Computed values

trigonal Ga2SrGe2O8 [P-3] was studied in r2SCAN meta-GGA, where its highest Γ-point phonon frequency of the simulation cell equals 1033 cm^-1.